First-principles data

## wurtzite GaN in P63mc, As on N's site next to Mn on Ga's site, charge +1, spin 3/2, about Cs symmetry, nucleus: Mn with 3 N at 1.89 to 1.90 Å and 1 As at 2.28 Å, part of the defect and with the most spin
DD-PBE0 on HSE06 geometries results
remark: transition-metal guests' couplings missed their lab check; the orbital term is left out, and may be large
isotropic hyperfine constant a of ⁵⁵Mn: -69.2 MHz
dipolar part T of the ⁵⁵Mn hyperfine interaction (A∥ = a_iso + 2T): -7.40 MHz

## hydroxylated (001) face of monoclinic-phase HfO2 bearing 7.6 bridging OH groups per square nanometer, C atom (bonded to 3 H and C) of intact adsorbed EtSH, coverage 0.95 per nm²
r²SCAN+rVV10 results
d(C–H): 1.09 Å
C–C bond length: 1.52 Å
Δz above the uppermost heavy atom of the adsorbate-free surface: 2.5 Å

## Ga1 In1 O4 Zn1 in P2/m, #10, nearest-neighbor F_i–F_i pair, with its cations ordered, net spin 0 μB at charge 0 and 1 μB at charge -1, in a metastable form at charge 0
HISS results
remark: it has rearranged away from the named sites; one charge is never the lowest (negative U)
mass-weighted lattice relaxation ΔQ between the 0 and -1 charge states: 10.73 amu^½ Å
maximum atomic displacement between charge states 0 and -1: 1.80 Å

## the aqueous cleavage of the Y-O bond of YCl2(H2O)-OY(OH)2(H2O) (a cluster model of Y2O3) by HF with H3O⁺, 3 further explicit waters, etchant at 1 mol/L, its parts already together, a path on which the metal first binds the new group
PBE0-D3(BJ)/SMD//B3LYP-D4 results
remark: this method missed its lab check; the change with temperature is unreliable; the metal has fewer neighbors than in many solids, so may react far more easily than its film; the metal may hold too few waters; ωB97M-V's barriers on metals are below measured ones; forms with a further bridge, which can be much lower, were left out
log10 of the Eyring rate constant per bond (s⁻¹) at 80 °C and 1 M preassociated etchant: 7.6

## O4 Si1 Zr1 in I41/amd, #141, nearest-neighbor v_O–v_O pair, charge -1, spin 1/2, about C2 symmetry, nucleus: O with 1 Si at 1.61 Å and 2 Zr at 2.21 to 2.24 Å, 2.24 Å from the atom with the most spin, mean of 2 alike
DFT-HSE06 results
remark: this charge is never the stable one; the sign means little, as η is near 1
nuclear quadrupole coupling constant of ¹⁷O: 2.82 MHz
electric field gradient asymmetry parameter: 0.99

## elementary step Mo(N(CH3)2)4(ads) → Mo(N(CH3)2)3(ads) + N(CH3)2(ads) on an Mo(110) surface precovered by 14.3 Zn per nm², 1.75 nm² cell
harmonic transition-state theory on RPBE//rev-vdW-DF2 results
remark: DFT didn't follow the whole path; may be too fast, as any rise to the separated fragments isn't counted
log10(k_f/s⁻¹) at 200 °C: -19.5
log10(k_f/s⁻¹) at 300 °C: -14.5
log10(k_f/s⁻¹) at 400 °C: -11.1
reactive sticking coefficient at 300 °C (log10): -31.7

## O dangling bond backed by one Hf near the amorphous HfO2/monolayer MoS2 interface, 1.4 Å into the amorphous HfO2 from interface 1, total charge 0, reaction: O-H + H′2 → O-H′ + HH′
r²SCAN+rVV10 + transition-state theory with a kT/h prefactor results
remark: one path at one site in one model; more than one step, with one saddle converged; not checked against measurements
decadic logarithm of the forward rate constant in 1/s, corrected for zero-point energy, at 125 °C: -0.6
decadic logarithm of the forward rate constant in 1/s, corrected for zero-point energy, at 400 °C: 5.1
log10 of the backward rate constant in s⁻¹, including ZPE correction, at 125 °C: -0.6
log10 of the backward rate constant in s⁻¹, including ZPE correction, at 400 °C: 5.1

## beta-Ga2O3, Al_Ga, charge 0, at a 6-fold site of Ga, Cs symmetry, atom: the defect's Al, with 6 O as neighbours
RPBE at r²SCAN's lattice results
highest single-atom vibrational wavenumber with all other atoms frozen: 437 cm-1

## diffusive transport of nitrogen along the Σ3[1-10](111) symmetric tilt GB in copper (fcc)
RPBE results
remark: the same calculation in r2SCAN missed its lab check
segregation energy from the Cu lattice interior, most stable bulk site as reference (negative = stable segregation): -0.08 eV

## wurtzite AlN in P63mc, Li on Al's site next to Y on Al's site, charge -1, spin 1/2, about Cs symmetry, nucleus: N with 2 Al at 1.84 Å, 1 Y at 2.16 Å and 1 Li at 2.18 Å, with the most spin
DFT-HSE06 results
PAW-sphere p spin population of the atom: 0.467 electrons

## loss of one F atom from adsorbed Al(CH3)F2 to the Pt(111) surface, leaving Al(CH3)F* and F*
harmonic transition-state theory on RPBE//rev-vdW-DF2 results
remark: a bond is so stretched that an adsorbate may be little more than its pieces
log10(k_f/s⁻¹) at 200 °C: -3.3
log10(k_f/s⁻¹) at 300 °C: -0.6
log10(k_f/s⁻¹) at 400 °C: 1.3
base-10 logarithm of the per-site reverse rate constant in s⁻¹ at 300 °C and unit coverages: 12.6

## aqueous [Sn(C5H7O2)(OH)(H2O)], distorted seesaw, singlet, ligand bound by 2 carbonyl O; ligand, in any protonation state: acetylacetonate
ωB97M-V/SMD//B3LYP-D4 with no outer waters results
net atomic charge of tin from intrinsic atomic orbitals: 1.08 e
intrinsic atomic orbital charge on the acetylacetonate ligand: -0.51 e
aqua ligand charge (IAO): 0.06 e
IAO fragment charge of the hydroxido ligand: -0.62 e
max q_IAO(H): 0.417 e

## first transition state in the aqueous oxidation of the Si-Si bond of SiH-Si at a corner of a ten-atom cage cut from silicon and capped with H, as on a (111) face (a cluster model of silicon) by ClO⁻, 3 further explicit waters, etchant at 1 mol/L, multistep oxidation; at this point: Si-O forms
ωB97M-V/SMD//B3LYP-D4 results
Wiberg bond index (WBI) for the Si-Si bond to the departing group: 0.96
IAO atomic charge at the Si centre: 0.01 e
IAO charge on the leaving Si: 0.39 e

## the gas-phase ion-pair formation e⁻ + V(O)Et3 → VEt3⁺ (rearranged) + O⁻ + e⁻
B2GP-PLYP-D3(BJ)//ωB97X-D3(BJ) results
remark: not checked against measurements; spin-contaminated
thermochemical threshold at 0 K: 12.04 eV

## rutile SnO2 in P42/mnm, #136, Sc_Sn, charge 0, spin 1/2, about Cs symmetry, nucleus: Sn with 6 O at 2.05 to 2.07 Å, 4.84 Å from the atom with the most spin, mean of 2 alike
PBEsol on HSE06 geometries results
remark: the isotropic part lacks core polarization
Fermi contact term of the ¹¹⁹Sn hyperfine interaction: 27.9 MHz
A_dip(¹¹⁹Sn) (A∥ = A_iso + 2A_dip): -0.21 MHz

## (10-10)-oriented LaCl3 surface, ligand transfer Cl* + Hhfac → hfac* + HCl, which hands hfac to a top La atom (originally bonded to 8 Cl), 1.96 nm² cell
HSE06-D3(BJ)//r²SCAN+rVV10 results
remark: r2SCAN+rVV10 missed its lab check on barriers
activation energy from the adsorbed state: 0.61 eV
relative energy of the transition state, with the separated reactants as zero: -0.30 eV
backward barrier from the adsorbed product state: 0.12 eV
overall barrier including desorption (largest rise from any state to a later one): 0.77 eV

## a-GaZnO (Ga:Zn = 1:5), nearest metal to an H on metal at an O vacancy holding one H (charge -1; with two electrons trapped on metals)
HSE06 on r²SCAN geometries results
remark: such values missed their lab check; a learned potential made the glass; some sites may ionize in a larger cell; some sites aren't minima in HSE06; most sites are probably less stable than at charge +1
mean absolute ⁶⁷Zn NQCC (C_Q) across 19 sites where that atom is Zn: 19.8 MHz
19-site minimum of the magnitude of C_Q = eQV_zz/h for Zn-67 where the atom in question is Zn: 10.8 MHz
maximum absolute nuclear quadrupole coupling constant C_Q of zinc-67 among 19 sites where that atom is zinc: 39.5 MHz
standard deviation (1σ) of the magnitude of the ⁶⁷Zn quadrupolar coupling constant C_Q over 19 Zn sites: 6.9 MHz
size of the quadrupole coupling C_Q of ⁶⁷Zn, mean over the 4 sites where it's bonded to 2 O and 1 H: 16.1 MHz
size of the quadrupole coupling C_Q of ⁶⁷Zn, mean over the 14 sites where it's bonded to 3 O and 1 H: 19.5 MHz

## bare TiO2 anatase (101) surface, O atom (bonded to C) of intact adsorbed CoCp(CO)2, coverage 0.86 per nm²
HSE06 ΔSCF on r²SCAN+rVV10 geometries results
remark: not checked against measurements
core-level O 1s binding-energy shift (relative to O bonded to C in gaseous CoCp(CO)2): -0.12 eV

## beta-SiC, Au_Si, 3C polytype, charge 0, spin 3/2, about Td symmetry, nucleus: Si with 4 C at 1.85 to 1.89 Å, 3.12 Å from the atom with the most spin, mean of 12 alike
r²SCAN on HSE06 geometries results
spin density integrated over the atom's Voronoi cell: 0.015 electrons

## low-cristobalite SiO2(101) (single-silanol coverage: 4.9 nm⁻²), band of the O-H stretch of weakly hydrogen-bonded OH bonded to Si (the lower in wavenumber of 2 such; one mode per cell) at the reacting site before the step O-H* + Ir(MeCp)(chd) → O-Ir(chd)* + MeCpH (chd = 1,3-cyclohexadiene), 1.6 nm² cell
r²SCAN+rVV10 results
remark: not checked against measurements
IR intensity per cell with the field normal to the surface: 17 km/mol

## the aqueous cleavage of the Ga-N bond of Ga(NH2)2(NH3)-NHGa(NH2)2(NH3) (a cluster model of GaN) by HF2⁻, 3 further explicit waters, etchant at 1 mol/L, a path on which the metal first binds the new group
B3LYP-D4/C-PCM results
remark: this method missed its lab check; the metal has fewer neighbors than in many solids, so may react far more easily than its film; the metal may hold too few waters; ωB97M-V's barriers on metals are below measured ones; forms with a further bridge, which can be much lower, were left out
free energy difference at 25 °C between the two points that fix the ωB97M-V barrier (upper minus lower): 54.6 kJ/mol

## Si in Fd-3m, #227, ordered alloy with N on 1 of 16 Si sites, neutral Si15N cell of symmetry R3m, in shear on (111) along [11-2], other stresses relaxed
RPBE results
remark: the structure may change to another form before the highest stress; the cell distorts with no load, and only one orientation of that was followed
τ_true(γ = 12.7%): 2.41 GPa
τ_true(γ = 16.2%): 3.18 GPa
τ_true(γ = 19.7%): 3.81 GPa
τ_true(γ = 23.2%): 4.29 GPa
τ_true(γ = 26.7%): 4.67 GPa
τ_true(γ = 30.2%): 4.85 GPa

## pristine W(110), band of the symmetric W-O stretch of O bonded to Mo and three W (one mode per cell) at the reacting site after the step MoO2Cl* → MoO2* + Cl* (earlier: MoO2Cl2 dissociates at its bond to Cl), 1.1 nm² cell
DFT-PBEsol results
remark: not checked against measurements; other bonds also changed, which the equation doesn't show; the product may have lower forms
IR intensity per cell with the field normal to the surface: 1.0 km/mol

## Si0.5Ge0.5(001)-(2×1) with all other surface sites capped by H, band of the umbrella of GeH3 bonded to Si (2 modes per cell) at the reacting site after the step Ge2H6(g) → GeH3* + GeH3* (at the two atoms of one dimer (bare Si and bare Si)), 2.5 nm² cell
r²SCAN+rVV10 results
remark: not checked against measurements; the product may have lower forms
IR intensity per cell with the field normal to the surface: 160 km/mol